Crystal, Space group, Case, Method, Remark, Result
Al8TaTi3, No. 44, +2% biaxial (010) strain at constant perpendicular cell length, DFT-PBEsol, -, "density of states within about 0.4 eV of the Fermi level 0.495 states/eV per atom; energy relative to the unstrained cell 10.45 meV/atom; mean in-plane stress, positive in tension 5.280 GPa"
PdPt7GeSi7, No. 6, +1.5% strain applied along the [001] axis, rev-vdW-DF2, -, density of states within about 0.4 eV of the Fermi level 0.285 states/eV per atom
Zr2Ti, No. 194, -, DFT (r2SCAN), -, density of states within about 0.4 eV of the Fermi level 1.269 states/eV per atom; spin polarisation near the Fermi level -8.92 %; largest spin moment on one atom 1.201 μB
NbMo2TiO8, No. 71, keeping the TiV2NbO8 lattice, DFT-PBEsol, -, density of states within about 0.4 eV of the Fermi level 0.425 states/eV per atom
ordered W0.5Mo0.5Al5, No. 149, -, MS2, -, density of states within about 0.4 eV of the Fermi level 0.174 states/eV per atom
V2TaC2Si, No. 156, -, rev-vdW-DF2, -, density of states within about 0.4 eV of the Fermi level 0.637 states/eV per atom
HfMoSi, Pnma, -, DFT (r2SCAN), -, density of states within about 0.4 eV of the Fermi level 0.397 states/eV per atom
InRu6La2Si3, No. 25, -1.5% strain applied along the [001] axis, DFT-PBEsol, -, "density of states within about 0.4 eV of the Fermi level 0.823 states/eV per atom; uniaxial stress, positive in tension -1.707 GPa"
Zr2W2S5Se3, No. 156, -, rev-vdW-DF2, -, density of states within about 0.4 eV of the Fermi level 0.267 states/eV per atom
Al2RuN3, No. 59, -, DFT (r2SCAN), -, density of states within about 0.4 eV of the Fermi level 0.319 states/eV per atom
GaInSeTe, No. 8, (100) plane strained biaxially by -1.5%, DFT-PBE, -, density of states within about 0.4 eV of the Fermi level 0.396 states/eV per atom
VLi8O6, No. 148, (0001) plane strained biaxially by +2%, SCAN, doubtful, density of states within about 0.4 eV of the Fermi level 0.189 states/eV per atom; spin polarisation near the Fermi level 100 %
MoReS3Se, Pmm2, -1.6% uniaxial strain along [010], rev-vdW-DF2, -, "density of states within about 0.4 eV of the Fermi level 0.445 states/eV per atom; energy relative to the unstrained cell 0.997 meV/atom; uniaxial stress, positive in tension -0.972 GPa"
Ti4CuLiS8, No. 216, -, GFN1-xTB (tight binding), -, density of states within about 0.4 eV of the Fermi level 0.921 states/eV per atom
Ni3PtSi4, No. 6, (001) plane strained biaxially by -1.6%, DFT-PBEsol, -, "density of states within about 0.4 eV of the Fermi level 0.290 states/eV per atom; energy relative to the unstrained cell 6.482 meV/atom; mean in-plane stress, positive in tension -5.046 GPa"
ordered TiGe0.5Si1.5, No. 21, +1.5% strain applied along the [001] axis, DFT-PBEsol, "doubtful: the average over energy may be far from the value at the Fermi level itself, and can even change the other way", density of states within about 0.4 eV of the Fermi level 0.371 states/eV per atom